Calculations on cubic ordered Hf0.5Zr0.5Ru (Fm-3m) with r2SCAN meta-GGA yield a Hf 5d orbital occupancy per atom of 2.8, a normalized first moment of the occupied Hf 5d projected density of states about EF of -3.03 eV, a Zr 4d orbital occupancy per atom of 2.9, a normalized first moment of the occupied Zr 4d projected density of states about EF of -3.06 eV, a Ru 4d orbital occupancy per atom of 7.4 and a normalized first moment of the occupied Ru 4d projected density of states about EF of -2.88 eV.
With r2SCAN meta-GGA, we obtain for monoclinic Ir1 La1 Y1 (C2/m) a La 5d orbital occupancy per atom of 2.3, a normalized first moment of the occupied La 5d projected density of states about EF of -1.92 eV, a La 4f orbital occupancy per atom of 0.2, a normalized first moment of the occupied La 4f projected density of states about EF of -2.31 eV, an Y 4d orbital occupancy per atom of 2.1 and a normalized first moment of the occupied Y 4d projected density of states about EF of -2.14 eV.
Calculations on LaTeCl (Pnma) with r2SCAN+rVV10 yield a La 5d orbital occupancy per atom of 1.7, a La 4f orbital occupancy per atom of 0.2, a La 4f-band center vs. VBM (occupied states) of -1.85 eV, a Te 5s orbital occupancy per atom of 1.7, a Te 5s-band center vs. VBM (occupied states) of -10.10 eV and a Te 5p orbital occupancy per atom of 4.5.
With r2SCAN meta-GGA, we obtain for hexagonal Cu1 Pt1 (P-6m2) a Pt 5d orbital occupancy per atom of 9.1, a normalized first moment of the occupied Pt 5d projected density of states about EF of -3.48 eV, a Cu 3d orbital occupancy per atom of 9.8 and a normalized first moment of the occupied Cu 3d projected density of states about EF of -2.28 eV.
With r2SCAN meta-GGA, we obtain for La2MnCuN (P4/mmm) a La 5d orbital occupancy per atom of 2.2, a normalized first moment of the occupied La 5d projected density of states about EF of -1.99 eV, a La 4f orbital occupancy per atom of 0.2, a normalized first moment of the occupied La 4f projected density of states about EF of -1.93 eV, a Mn 3d orbital occupancy per atom of 5.4 and a normalized first moment of the occupied Mn 3d projected density of states about EF of -2.90 eV.
With r2SCAN meta-GGA, we obtain for monoclinic In2 Ni4 Y3 (C2/m) an Y 4d orbital occupancy per atom of 2.1, a normalized first moment of the occupied Y 4d projected density of states about EF of -2.17 eV, a Ni 3d orbital occupancy per atom of 8.9, a normalized first moment of the occupied Ni 3d projected density of states about EF of -1.80 eV, an In 5s orbital occupancy per atom of 1.2 and a normalized first moment of the occupied In 5s projected density of states about EF of -6.39 eV.
With r2SCAN+rVV10, we obtain for ZrTeSeS (P21/m) a Zr 4d orbital occupancy per atom of 2.8, a Te 5s orbital occupancy per atom of 1.9, a normalized first moment of the occupied Te 5s projected density of states about EF of -11.01 eV, a Te 5p orbital occupancy per atom of 4.0, a normalized first moment of the occupied Te 5p projected density of states about EF of -2.88 eV and a Se 4p orbital occupancy per atom of 4.4.
Calculations on tetragonal Nb2 Ni2 Ru1 (P4/mbm) with r2SCAN meta-GGA yield a Nb 4d orbital occupancy per atom of 4.3, a normalized first moment of the occupied Nb 4d projected density of states about EF of -2.69 eV, a Ni 3d orbital occupancy per atom of 8.7, a normalized first moment of the occupied Ni 3d projected density of states about EF of -2.64 eV, a Ru 4d orbital occupancy per atom of 7.3 and a normalized first moment of the occupied Ru 4d projected density of states about EF of -2.11 eV.